Calculated properties

low-density amorphous InGaZnO₄ (5.53 g/cm³), O atom (bonded to 2 Ga at 1.76 to 1.79 Å), pristine structure from quench run 5 by DFT (r2SCAN) (remark: such values missed their lab check; a learned potential made the glass) -> C_Q (e²qQ/h) of ¹⁷O -6.65 MHz, ηQ 0.52
reaction Mo(CH2CHCH2)Cp(CO)* → MoCp(CO)* + CH2CHCH2* on Mo(321) by r2SCAN+rVV10//rev-vdW-DF2 (remark: the same calculation in rev-vdW-DF2 missed its lab check) -> intrinsic activation energy of the surface step, from the adsorbed reactant 0.54 eV
bare Ru(0001), reaction Si(nPr)Cl3 → SiC3H7Cl* + Cl* + Cl* (in which further bonds part too; Si(nPr)Cl3 = trichloro(propyl)silane), 1.01 nm² cell by RPBE//r2SCAN+rVV10 (remark: not checked against measurements; other bonds change too) -> E(adsorbed products) − E(separated reactants), with the surface annealed -1.72 eV
amorphous Ga2O3, O atom (bonded to 3 Ga; 2.64 Å from the defect) at an O vacancy holding one H (charge +1; as H on metal; the missing O was bonded to 3 Ga; nearest metals Ga at 1.7 Å, Ga at 2.5 Å, Ga at 2.6 Å, Ga at 3.6 Å and Ga at 3.6 Å) by DFT (r2SCAN) (remark: not checked against measurements; a learned potential made the glass; includes a lasting rearrangement of the glass; without the cell's charged background, about 0.2 eV higher per unit of positive charge; with the core hole its sign may differ) -> initial-state contribution to the O 1s binding energy shift from the average over O atoms in the defect-free film 0.15 eV, ΔEB(O 1s, initial state) with respect to the same site in the defect-free cell 0.07 eV
Ca-Si co-doped wurtzite Al₀.₇₅Sc₀.₂₅N with 4.17% Ca and 4.17% Si on the cation sites, zero external stress, random alloy modelled by one Al₃₂Sc₁₂Si₂Ca₂N₄₈ SQS, no domain walls by DFT (LDA) (remark: not checked against measurements) -> second-order elastic constant C11 307 GPa, second-order elastic constant C12 154 GPa, second-order elastic constant C13 133 GPa, second-order elastic constant C33 228 GPa, second-order elastic constant C44 96 GPa
wurtzite GaN, sodium replacing gallium (Na_Ga), charge +1, spin 3/2, about C3v symmetry, nucleus: Ga with 4 N at 1.94 to 1.95 Å, 3.45 Å from the atom with the most spin, mean of 3 alike by hybrid DFT (HSE06) (remark: the isotropic part lacks core polarization) -> isotropic hyperfine parameter a(⁶⁹Ga) -3.51 MHz, anisotropic part (A∥ − a_iso)/2 of the ⁶⁹Ga hyperfine interaction 0.21 MHz
interstitial H in amorphous In-Ga-Zn oxide (In:Ga:Zn = 4:2:3), 168-atom sample no. 5, Fermi level at the conduction band minimum, against ½H2 by DFT (r2SCAN) (remark: a learned potential made the glass; not checked against measurements) -> E_form (q = +1, most stable site) -1.52 eV, E_form at the most stable site (q = -1, hydride only for q = -1) 1.04 eV
one magnesium atom on an unsupported 1H-MoSe₂ monolayer with a pair of selenium vacancies stacked directly above one another in the two faces, at its adsorption site by r2SCAN+rVV10 -> q_Bader(Mg) 1.53 e, atomic moment of magnesium by Hirshfeld analysis 0.00 μB, net magnetic moment (spin) 0 μB, d_min(Mg–Mo) 2.73 Å
the reaction CN* → C* + N* on Si/Ti-terminated C54-TiSi2(131) (axes a < b < c) by harmonic transition-state theory on RPBE//rev-vdW-DF2 (remark: the surface itself rearranges) -> log10 of the reverse rate constant in s⁻¹ at 300 °C, per site at unit coverages -3.0
bare wurtzite ZnO(10-10), ligand transfer O* + PCl3 → O-PCl2* + Cl*, which hands Cl to a top Zn atom (originally bonded to 3 O), 1.34 nm² cell by RPBE//r2SCAN+rVV10 (remark: not checked against measurements) -> energy change from the separated reactants to the product -1.59 eV
CF3COOH adsorbed on bare anatase TiO2(101), coverage 0.86 per nm², intact by r2SCAN+rVV10 -> adsorbate net charge from Bader analysis -0.02 e, adsorption-induced vacuum level shift 0.08 eV
α-cristobalite SiO2(101) with 4.9 OCH3 per nm², band of the O-C stretch of CH3 bonded to O (mixed with the Si-O stretch of O bonded to C and Si; skeletal bend at Si bonded to four O; 8 modes per cell), 1.6 nm² cell by DFT (PBEsol) (remark: such values missed their lab check in r2SCAN+rVV10) -> harmonic freq. (intensity-weighted avg.) 1121 cm^-1
perovskite SrTiO3 with 1 In for Ti and 1 Nb for Ti in 4 formula units, lowest arrangement found, stress-free, space group P1, pseudocubic axes a ≤ b ≤ c by DFT (LDA) (remark: the same calculation in r2SCAN+rVV10 missed its lab check; functionals disagree on how polar it is; the cell is polar, so this may be a frozen ferroelectric's response; omits the quantum motion that keeps real SrTiO3 non-polar) -> soft-mode frequency along the a axis 95 cm^-1, b-axis soft-mode frequency 41 cm^-1, frequency of the soft mode polarized along c 41 cm^-1, a-axis soft-mode contribution normalized to the a-axis ionic dielectric constant 0.30, proportion of the ionic dielectric response along b arising from the soft phonon 0.23, soft-mode fraction of the ionic dielectric constant along c 0.10
methanol on the bare NiAl(110) surface, intact molecule, surface coverage 1.08 nm^-2 by RPBE -> shortest O-Al bond length between adsorbate and surface 2.13 Å
Pd(001)/P4mm-BaTiO₃(001)/Pd(001) junction in short circuit, 16 cation-containing layers, TiO₂/BaO lower/upper terminations, face-centred cubic Pd strained into registry with the film, atomically abrupt, monodomain, after spontaneous down-to-up polarization reversal by r2SCAN+rVV10 (remark: not checked against measurements) -> zero-field out-of-plane polarisation of the structure at the centre of the film 35.4 μC/cm2, electric flux density D at mid-thickness of the film 35.6 μC/cm2, out-of-plane strain at the film center relative to bulk with the same in-plane lattice parameters 0.1 %, bulk-averaged out-of-plane polar cation–anion offset Δz_bulk 0.14 Å
Cl₄Zr (space group P2/c, No. 13) by r2SCAN+rVV10//rev-vdW-DF2 (remark: not checked against measurements; has imaginary modes) -> formation free energy at 200 °C including harmonic vibrational contributions, with solid Zr and Cl₂ gas at 1 bar as reference states -1.853 eV per atom, formation free energy at 300 °C including harmonic vibrational contributions, with solid Zr and Cl₂ gas at 1 bar as reference states -1.794 eV per atom, formation free energy at 400 °C including harmonic vibrational contributions, with solid Zr and Cl₂ gas at 1 bar as reference states -1.735 eV per atom
NTi (space group Fm3̄m, No. 225), molybdenum diffusing by the vacancy mechanism, substitutional on the Ti site, paired with V_Ti by optB86b-vdW on r2SCAN geometries (remark: not checked against measurements; activation energies built on it missed their lab check) -> activation energy for migration in three dimensions 4.26 eV, maximum saddle-point energy of the dopant-moving jumps, with the lowest dopant–vacancy pair as zero 4.26 eV
gas-phase DEA pathway from SiF₃(OCH₂CF₃) to the fragment anion OCH₂CF₃⁻ and its neutral counterpart SiF₃ by B2GP-PLYP-D3(BJ)//ωB97X-D3(BJ) (remark: not checked against measurements) -> minimum energy thermochemically required for the reaction at 0 K 2.88 eV
the reaction Al(CH3CH(CH2)CH3)3Cl* → Al(CH3CH(CH2)CH3)2Cl* + CH3CH(CH2)CH3* on Al/Sc-terminated Al3Sc(111) by optB88-vdW//rev-vdW-DF2 (remark: the same calculation in rev-vdW-DF2 missed its lab check) -> intrinsic activation energy of the surface step, from the adsorbed reactant 0.85 eV
H-terminated InP(001)-(2×2), neutral S atom on P's site, one H per dimer, 1.39 nm² cell by HSE06-D3(BJ)//r2SCAN+rVV10 (remark: r2SCAN+rVV10 missed its lab check; includes a rearrangement of the surface) -> segregation energy from the ninth atomic layer to the top atomic layer (a covered site) (negative if favourable) -0.34 eV, segregation energy from the ninth atomic layer to the top atomic layer (a threefold site next to one anion) (negative if favourable) -0.54 eV
gas-phase reaction Mn(MeCp)(CO)3 + HF → MnF(CO)3 + MeCpH by ωB97M(2)//PBE0-D3(BJ) (remark: not checked against measurements; far from the other functionals) -> ΔrH(298 K) 266.5 kJ/mol
gas-phase bond fission of MoF₂(NH₂) yielding MoF(NH₂) + F by PBE0-D3(BJ)//ωB97X-D3(BJ) (remark: not checked against measurements) -> BDE at 0 K 5.39 eV
amorphous ternary oxide containing indium and zinc in a mole ratio of 5 to 1, In atom (bonded to 4 O and 1 H; to 5 O without the defect; 1.97 Å from the defect) at an O vacancy holding two H (charge +2; as one H on metal and a hydroxyl; the missing O was bonded to 3 In; nearest metals In at 2.1 Å, In at 2.1 Å, In at 2.3 Å, In at 3.4 Å and In at 3.6 Å) by HSE06 on r2SCAN geometries (remark: such values missed their lab check, which had only other elements; a learned potential made the glass; includes a lasting rearrangement of the glass) -> ¹¹⁵In nuclear quadrupole coupling constant (C_Q) 163 MHz
gas-phase reaction HfI4 + SiH(OSiH3)3 → Hf(Si(OSiH3)3)I3 + HI, second reactant: a molecular model of a hydride; surface modeled: silica by PBE0-D3(BJ)//ωB97X-D3(BJ) (remark: not checked against measurements; the saddle lies below the separated products; another of the model's groups binds in the highest saddle, which may lie too low) -> enthalpy barrier at 298 K with respect to the free reactants on the singlet potential energy surface 167.2 kJ/mol
amorphous ternary oxide containing indium and zinc in a mole ratio of 1 to 3, O atom (bonded to 1 In and 3 Zn; 2.85 Å from the defect) at an O vacancy holding one H (charge -1; as H on metal; the missing O was bonded to 4 Zn; nearest metals Zn at 1.3 Å, Zn at 1.7 Å, Zn at 1.7 Å, Zn at 2.8 Å and In at 3.3 Å) by DFT (r2SCAN) (remark: such values missed their lab check; a learned potential made the glass; it may ionize in a larger cell; metals trap two of the electrons, and in HSE06 such forms are almost never as stable as charge +1; includes a lasting rearrangement of the glass) -> C_Q (e²qQ/h) of ¹⁷O 2.33 MHz, ηQ 0.41
CF₄ adsorbed on the clean p(2×2) Si₀.₅Ge₀.₅(100) surface with buckled dimers, intact molecule, surface coverage 0.82 nm^-2 by r2SCAN+rVV10 (remark: one random arrangement of the alloy) -> shortest nonbonded distance from F of the adsorbed species to Si of the substrate surface 3.25 Å, largest change in d(C–F) from the free to the adsorbed molecule 0.006 Å
S substituting for Cu at the metastable form of the coincidence interface of Al-terminated θ-CuAl2(001) with Ta-terminated WC-type TaN(0001), one solute per 1.08 nm² of interface, lattice-matched at 3:15 surface cells with a 15° twist, mismatch strain of 0.1% and -3.7% taken up by TaN by DFT (PBEsol) (remark: not checked against measurements; an idealized interface, with no sites tried inside the TaN; the clean interface may be only metastable) -> solute binding energy at the most stable site relative to a substitutional site in bulk CuAl₂, negative if bound -1.95 eV
free pair of neutral argon and indium atoms, lowest state found, E(AB) − E(A) − E(B) by scalar-relativistic LDA (remark: not checked against measurements) -> interatomic potential at 2 Å 3.166 eV, interatomic potential at 2.2 Å 1.432 eV, interatomic potential at 2.4 Å 0.590 eV, interatomic potential at 2.6 Å 0.187 eV, interatomic potential at 2.8 Å 0.003 eV, interatomic potential at 3 Å -0.071 eV
amorphous mixed oxide of indium, gallium and zinc in the atomic proportions 4:1:1, In atom (bonded to 6 O; 2.42 Å from the defect) at an O vacancy holding one H (charge -1; as H on metal; the missing O was bonded to 1 In and 2 Ga; nearest metals Zn at 1.7 Å, In at 1.8 Å, In at 2.3 Å, In at 2.4 Å and Ga at 3.5 Å) by HSE06 on r2SCAN geometries (remark: such values missed their lab check, which had only other elements; a learned potential made the glass; metals trap two of the electrons, and in HSE06 such forms are almost never as stable as charge +1) -> ¹¹⁵In nuclear quadrupole coupling constant (C_Q) 129 MHz
uncovered (111) face of copper, O atom (in C3H9GeO3; bonded to C and Ge, and to Cu of the surface; one of 2 alike) of reacted Ge(OMe)4 (split into C3H9GeO3 (on Cu) and CH3O (on Cu)), surface coverage 1.14 nm⁻² by RPBE ΔSCF on r2SCAN+rVV10 geometries (remark: not checked against measurements; other products may be lower) -> core-level O 1s binding-energy shift (relative to O bonded to C and Ge in gaseous Ge(OMe)4, after adding the adsorbate-free surface's work function) -1.74 eV
Σ3 [11̄0]((775̄)/(1̄ 1̄ 11)) asymmetric tilt GB of fcc Ag by DFT (PBEsol) (remark: the same calculation in r2SCAN missed its lab check; may depend on the cell's size) -> γGB 0.444 J/m2
rutile TiO₂ with 2 Ti replaced by Al and 1 oxygen vacancy in a supercell of 8 formula units, lowest-energy configuration found, (101) film under 0% biaxial strain, space group Cm by HSE06 on r2SCAN+rVV10 geometries (remark: not checked against measurements) -> calculated bandgap 3.80 eV